Simulation summary

Crystal & Symmetry & Case & Theory & Remark & E$_{vac}$ − E$_F$ [eV] \\
\hline
VMoC & P3m1, #156 & (11-20) surface plane, 4.4 Å thick layer & optB88-vdW & - & 3.88 \\
LaNi$_3$Zn$_2$ & - & (110) surface slab, thickness ≈ 12 Å, indices referred to the ordered cell, Co substituted for the outermost Ni & HSE12 & doubtful & 3.51 \\
Y3ScAl4 & P4/mmm & (110) surface, 4.9 Å film & HSE06 & - & 3.12 \\
ScTi$_4$Ir$_5$ & P4/mmm, #123 & (110) surface plane, 4.2 Å thick layer & r2SCAN & - & 4.25 \\
BaZn3Ga & I4mm & (100) surface, 6.7 Å film & r2SCAN & - & 3.20 \\
CaRuCuSi$_2$ & I-4m2, #119 & (100) surface plane, 11.9 Å thick layer & r2SCAN+SOC & - & 3.99 \\
CoCuInBi & Pmc21 & (010) surface, 11.0 Å film & BEEF-vdW & - & 4.39 \\
MgNbCo$_2$ & Fm-3m, #225 & (110) surface plane, 10.6 Å thick layer & HISS & doubtful & 4.41 \\
La3Si2C2 & I4/mmm & (100) surface, 3.8 Å film & r2SCAN & - & 2.30 \\
Sc$_2$Ni$_2$Zn & Immm, #71 & (010) surface plane, 5.1 Å thick layer & PBEsol & - & 3.99 \\
Sc$_3$BiTe$_2$ & I4/mmm, #139 & (110) surface plane, 8.8 Å thick layer & LDA & - & 3.68 \\
TaPt$_5$ & C2/m, #12 & (100) surface plane, 12.6 Å thick layer & HSE06 & - & 5.12 \\
YIn$_6$ & P4/nbm, #125 & (100) surface plane, 9.8 Å thick layer & HISS & - & 4.02 \\
In2Au2Sn & P-3m1 & (10-10) surface, 11.9 Å film & HSE06 & - & 4.14 \\
YNi$_4$As$_2$ & P4$_2$/mnm, #136 & (001) surface plane, 5.6 Å thick layer & SOGGA & - & 4.09 \\
YFePdSi$_2$ & I-4m2, #119 & (100) surface plane, 11.8 Å thick layer & HSE06 & doubtful & 4.13 \\
TaSnS$_4$ & P2$_1$/m, #11 & two-dimensional crystal, 1-layer slab & r2SCAN+rVV10 & - & 5.74 \\
LaAuGaAl$_2$ & Imm2, #44 & (100) surface plane, 8.6 Å thick layer & WC & - & 3.78 \\
TaPd$_3$ & Pmmn, #59 & (001) surface plane, 9.7 Å thick layer & r2SCAN+SOC & - & 4.80 \\
hexagonal ZrPt$_3$ & - & (0001) surface plane, 16.2 Å thick layer & PBEsol & - & 5.07 \\
NbTe4 & P4/mcc & (100) surface, 19.5 Å film & r2SCAN & - & 4.84 \\
YHfP$_2$ & R-3m, #166 & (11-20) surface plane, 3.8 Å thick layer & HSE06 & - & 3.26 \\
LaPd$_2$GaGe & P4/nmm, #129 & (100) surface plane, 8.6 Å thick layer & HSE06 & - & 3.87 \\
Zr$_4$N$_5$ & - & (100) surface slab, ~11 Å thick & HSE06 & - & 2.15 \\
Co$_3$Al$_2$B$_2$ & Cmmm, #65 & (100) surface plane, 5.8 Å thick layer & PBEsol & doubtful: the cells may differ in a second way, such as a distortion that only some of them made, so their differences needn't come from the stated change & 4.52 \\
Cs$_2$PdAuO$_4$ & Amm2, #38 & (010) surface plane, 13.0 Å thick layer & BEEF-vdW & - & 3.89 \\
Nb6MoCr & I4/mmm & (100) surface, 9.0 Å film & PBEsol & - & 4.52 \\
Ba$_3$Ga$_2$Ge$_2$ & Immm, #71 & (010) surface plane, 5.0 Å thick layer & HSEsol & - & 2.22 \\
MgScNi & P-62m & (10-10) surface, 12.1 Å film & optPBE-vdW & - & 3.57 \\
Au$_2$Ag$_6$Sb & - & (010) surface slab, film thickness ~13 Å, plane indexed on the ordered lattice & PBEsol & - & 4.26 \\
ScRh3 & Pm-3m & (111) surface, 4.5 Å film & r2SCAN & - & 4.46 \\
GdCu$_2$Si$_2$ & I4/mmm, #139 & (100) surface plane, 7.9 Å thick layer & PBEsol & - & 4.17 \\